DFT results

Crystal & Symmetry & Functional & a-axis lattice constant [Å] & Lattice constant c [Å] & Crystallographic density D_x [g/cm³] & Mean distance to the closest neighbouring atom [Å] \\
\hline
tetragonal MgPt5As & P4/mmm, no. 123 & DFT-r2SCAN & 3.947 & 7.130 & 16.07 & 2.601 \\